Sn6Ni7Zr6 (P3m1) was studied in DFT-r2SCAN, where its formation energy from the elements equals -0.7 eV/atom.
IrIn31Sb32 (Cm) was studied in r²SCAN+rVV10, where its formation energy from the elements equals -0.1 eV/atom.
B6PoO12 (R-3) was studied in DFT-r2SCAN, where its formation energy from the elements equals -2.1 eV/atom.
Within DFT-HSE06, Si11C13 (P6_3cm) is found to have a formation energy from the elements of -0.1 eV/atom.
Within r²SCAN+rVV10, Y4PoTe5 (Pmc2_1) is found to have a formation energy from the elements of -1.6 eV/atom.
Within DFT-r2SCAN, Zr6In4C3H2 (P3m1) is found to have a formation energy from the elements of -0.7 eV/atom.
Within DFT-r2SCAN, lithium hexafluoroarsenate (R-3) is found to have a formation energy from the elements of -2.6 eV/atom.
germanium dioxide (Pbca) was studied in DFT-HSE06, where its formation energy from the elements equals -1.6 eV/atom. In the lab, GeO2 (phase not stated) shows a formation enthalpy of -538 kJ/mol (298 K).